| Formula | Space group | System | Method | Remark | Result |
|---|---|---|---|---|---|
| SiClCH3* → CH3* + SiCl* on Ni/Si-terminated NiSi(111) | - | - | harmonic transition-state theory on optB88-vdW//rev-vdW-DF2 | the same calculation in rev-vdW-DF2 missed its lab check on barriers | log10 of the forward rate constant in s⁻¹ (200 °C) -0.3; log10 of the forward rate constant in s⁻¹ (300 °C) 1.9; log10 of the forward rate constant in s⁻¹ (400 °C) 3.5; log10 of the backward rate constant in s⁻¹ (300 °C, per site at unit coverages) -3.9 |
| hexagonal SiC (4H, P6₃mc) containing 3.8×10²⁰ Ga atoms/cm³ in place of 0.781% of the Si atoms | - | periodic array of neutral dopants, site beside 4 C (hexagonal), at the undoped r2SCAN lattice, site symmetry 3m, no spin-orbit coupling | r2SCAN | the same calculation in HSE06 missed its lab check; another form is close in energy, and other methods may prefer it | calculated change in the band gap on doping (between the host-like band edges) -0.060 eV |
| InGaZnO4 | P2/m | Li on Zn's site next to a vacancy of O, Ga and Zn ordered in rows, charge 0, spin 1/2, on the O site with 3 In and 1 Zn at a mean 2.12 Å, about Cs symmetry, nucleus: In with 5 O at 2.13 to 2.19 Å, with the most spin | r2SCAN on HSE06 geometries | this charge is never the stable one; the isotropic part lacks core polarization | isotropic ¹¹⁵In hyperfine coupling a 1294 MHz; axial ¹¹⁵In hyperfine coupling b (A∥ = a + 2b) 33.6 MHz |
| the reaction cyclo[CH2CH2CHCHCH]* → CpH* + H* on Al-terminated θ-CuAl2(001) | - | - | RPBE//rev-vdW-DF2 | not checked against measurements | reaction energy (each species adsorbed separately) 0.38 eV |
| CuAu-ordered AlAs$_2$Ga | P$\bar{4}$m2, No. 115 | interstitial nitrogen, an ordered alloy | HSE06 | a lower state may be missing; a charge may not be stable; this method missed its lab check | transition level above valence band (+1/0) 0.06 eV; transition level below conduction band (+1/0) 1.79 eV |
| aqueous cleavage of the Ge-S bond of Ge(OH)3-SGeH3 (a cluster model of sulfur-passivated germanium) by F⁻ | - | 3 further explicit waters, etchant at 1 mol/L, associative path | ωB97M-V/SMD//B3LYP-D4 | this method missed its lab check | Gibbs energy barrier at 25 °C (largest rise from the reactants or any minimum reached first) 46.9 kJ/mol; log10 of the Eyring rate per bond in s⁻¹ (25 °C, 1 mol/L of etchant) 4.6; log10 of the second-order Eyring rate constant per bond in L mol⁻¹ s⁻¹ (25 °C, dilute limit) 4.6 |
| gaseous SiEt(NMe2) | - | name: (dimethylamido)(ethyl)silicon | ωB97M-V//ωB97X-D3(BJ) | - | ground-state spin multiplicity 1 |
| the transition state of the gas-phase ligand exchange Mo(CH2CHCH2)Cp(CO)2 + Zn(C2H5)2 → Mo(C2H5)Cp(CO)2 + Zn(CH2CHCH2)(C2H5) | - | singlet path, step 2 of 2 | ωB97X-D3(BJ) | - | magnitude of the imaginary frequency 119 cm-1; total Hirshfeld charge on the first reactant's atoms 0.02 e |